Q: What does optB88-vdW//rev-vdW-DF2 give for CH3O adsorbed on Ru(0001) with an O precoverage of 11.8 nm⁻² (1.02 nm² surface supercell) (remark: the same calculation in rev-vdW-DF2 missed its lab check on clean surfaces)?
A: The formation energy (against CH4(g), H2O(g) and H2(g)) is 0.92 eV and the change in adsorption energy from the clean surface (positive if weaker) is 0.64 eV.

Task: estimate the DD-PBE0 result for the O-site F dopant in low-density a-InGaZnO4 (4.75 g/cc) (O site originally coordinated by three In at 2.11, 2.14 and 2.26 Å, Fermi level at the CBM, relative to ½F2 and ½O2) (remark: a learned potential made the glass; not checked against measurements; one site in one model).
Answer: formation energy (charge +1) -0.67 eV and formation energy (charge -1) -1.06 eV

Task: estimate the DFT (r2SCAN) result for H interstitial near the amorphous Al2O3/amorphous InGa3Zn2O8 interface (amorphous InGa3Zn2O8 layer, 0.9 Å away from interface 1, bonded to 1 oxygen when the charge is +1, and to 1 gallium and 1 zinc when it is -1, Fermi level at the top of the valence band of amorphous InGa3Zn2O8, with respect to H2 molecules) (remark: one site in one model; not checked against measurements).
Answer: formation energy (charge +1) -2.26 eV

Q: What does DFT (r2SCAN) give for O interstitial near the amorphous HfO2/amorphous InGaZn4O7 interface (4.3 Å into the amorphous HfO2 from interface 1, bonded to 2 Hf + 1 O at charge +2, bonded to 3 Hf at charge -2, Fermi level at the VBM of amorphous InGaZn4O7, against O2 molecules) (remark: one site in one model; not converged with the cell's size; not checked against measurements)?
A: The formation energy (charge +2) is -0.03 eV, the formation energy (charge +1) is 0.69 eV, the formation energy (charge -1) is 1.53 eV and the formation energy (charge -2) is 2.22 eV.

Task: estimate the optB88-vdW//rev-vdW-DF2 result for SiIN(CH3)2/C54-TiSi2(111) (Si-terminated) (remark: the same calculation in rev-vdW-DF2 missed its lab check).
Answer: formation energy (against CH4(g), NH3(g), SiH4(g), HI(g) and H2(g)) -0.28 eV

Task: estimate the RPBE//rev-vdW-DF2 result for Al(N(CH3)2)2Cp/Al3Sc(111) (Al/Sc termination) (remark: the same calculation in rev-vdW-DF2 missed its lab check).
Answer: formation energy (against Al(N(CH3)2)2Cp(g)) -0.14 eV and formation energy (against Al(s), CH4(g), NH3(g) and H2(g)) 10.82 eV

Task: estimate the RPBE//rev-vdW-DF2 result for surface-bound SiHF2 on IrSi (011) in the b < a < c axis setting, Si-terminated (remark: the same calculation in rev-vdW-DF2 missed its lab check).
Answer: formation energy (against HF(g), SiH4(g) and H2(g)) -3.19 eV

Q: What does DD-PBE0 give for N on O's site in amorphous In-Ga-Zn oxide (In:Ga:Zn = 2:1:3) (at an O site originally bonded to Zn at 1.98 Å, Zn at 2.08 Å, In at 2.17 Å, In at 2.22 Å, Fermi level at the conduction band minimum, against ½N2 and ½O2) (remark: a learned potential made the glass; not checked against measurements, and a related check on crystals missed; one site in one model)?
A: The formation energy (charge +1) is 6.17 eV and the formation energy (charge -1) is 3.84 eV.

Q: What does r2SCAN+rVV10//rev-vdW-DF2 give for adsorbed CH3CH2CH2CH2 on Al-terminated θ-CuAl2(001) (remark: the same calculation in rev-vdW-DF2 missed its lab check)?
A: The formation energy (against CH4(g) and H2(g)) is 2.32 eV.

Q: What does optB88-vdW//rev-vdW-DF2 give for cyclo-CH(O)CH2CH2CHCHCH2CH2CH adsorbed on Rh(111) (remark: the same calculation in rev-vdW-DF2 missed its lab check)?
A: The formation energy (against H2O(g), CH4(g) and H2(g)) is 6.86 eV.

Task: estimate the optB88-vdW//rev-vdW-DF2 result for CHCHN adsorbed on Al/Ni-terminated NiAl(110) (remark: the same calculation in rev-vdW-DF2 missed its lab check).
Answer: formation energy (against CH4(g), NH3(g) and H2(g)) 2.74 eV

Task: estimate the r2SCAN+rVV10//rev-vdW-DF2 result for CC(O)O adsorbed on Cu(111) (remark: the same calculation in rev-vdW-DF2 missed its lab check).
Answer: formation energy (against CH4(g), H2O(g) and H2(g)) 5.57 eV

Task: estimate the RPBE//rev-vdW-DF2 result for SiI2OC(CH3)(CHC(CH3)(O))* on mixed Co/Si-terminated CoSi(100) (remark: the same calculation in rev-vdW-DF2 missed its lab check; an adsorbate has partly split; some starts fell apart, so it may be short-lived).
Answer: formation energy (against CH4(g), H2O(g), SiH4(g), HI(g) and H2(g)) 3.66 eV

Q: What does rev-vdW-DF2 give for a SiH2F surface species on tetragonal MoSi2(110) with Mo and Si in the outermost layer (remark: this method missed its lab check)?
A: The formation energy (against HF(g), SiH4(g) and H2(g)) is -2.25 eV.

Task: estimate the HSE06 (relaxed in HSE06) result for O interstitial in amorphous In-Zn-O (In:Zn = 1:3) (at a site where it rests at charge 0 as a peroxide ion, with O bonded to Zn at 1.94 Å, In at 2.17 Å, and O bonded to Zn at 1.98 Å, In at 2.24 Å, In at 2.63 Å, Fermi level at the conduction band minimum, against ½O2) (remark: a learned potential made the glass; not checked against measurements, and a related check on crystals missed; one site in one model; includes a lasting rearrangement of the glass).
Answer: formation energy (charge -2) -0.35 eV

Q: What does rev-vdW-DF2 give for MoCl adsorbed on Mo(110) precovered with 7.1 Cl per nm² (1.12 nm² cell) (remark: this method missed its lab check on clean surfaces)?
A: The formation energy (against Mo(s), HCl(g) and H2(g)) is 0.23 eV and the change in adsorption energy from the clean surface (positive if weaker) is 0.96 eV.

Q: What does rev-vdW-DF2 give for CCC adsorbed on Si-terminated ZrSi2(021) (axes c < a < b) (remark: this method missed its lab check)?
A: The formation energy (against CH4(g) and H2(g)) is 4.61 eV.

Task: estimate the RPBE//rev-vdW-DF2 result for adsorbed SiCl3 on Ni/Si-terminated NiSi(111) (remark: the same calculation in rev-vdW-DF2 missed its lab check).
Answer: formation energy (against HCl(g), SiH4(g) and H2(g)) -2.54 eV

Q: What does RPBE//rev-vdW-DF2 give for Ir(ads) on Ir(111) (O precoverage: 9.7 atoms per nm²) (1.03 nm² surface supercell) (remark: the same calculation in rev-vdW-DF2 missed its lab check on clean surfaces; the layer rearranges into a higher form than its reference, and a lower one may exist; the search may have missed a lower arrangement of the layer)?
A: The formation energy (against Ir(s)) is 0.84 eV and the change in adsorption energy from the clean surface (positive if weaker) is -0.88 eV.

Q: What does r2SCAN+rVV10//rev-vdW-DF2 give for surface-bound CH3CH(CH3)C(CH3)CH3 on aluminum-terminated RuAl(100) (remark: the same calculation in rev-vdW-DF2 missed its lab check)?
A: The formation energy (against CH4(g) and H2(g)) is 3.74 eV.

Q: What does rev-vdW-DF2 give for WO(OH) adsorbed on W(110) (remark: this method missed its lab check)?
A: The formation energy (against W(s), H2O(g) and H2(g)) is -2.11 eV.

Task: estimate the RPBE//rev-vdW-DF2 result for surface-bound CHC on silicon-terminated NbSi2(10-12) (remark: the same calculation in rev-vdW-DF2 missed its lab check).
Answer: formation energy (against CH4(g) and H2(g)) 2.78 eV

Task: estimate the DFT (r2SCAN) result for an O vacancy holding two H in amorphous In-Ga oxide (In:Ga = 1:1) (mean over sites, Fermi level at the conduction band minimum, against ½O2 and ½H2) (remark: a learned potential made the glass; not checked against measurements).
Answer: formation energy (charge +2) 2.84 eV and formation energy (charge 0) 4.10 eV

Task: estimate the hybrid DFT (HSE06) result for substitutional N on the O site in amorphous Ga-Zn-O (Ga:Zn = 1:5) (E_F = E_C, relative to ½N2 and ½O2, O site with Zn neighbors at 1.82, 2.05, 2.12 and 2.18 Å in the pristine host) (remark: a learned potential made the glass; not checked against measurements, and a related check on crystals missed; a single hole may be bound too weakly; one site in one model).
Answer: formation energy (charge 0) 4.46 eV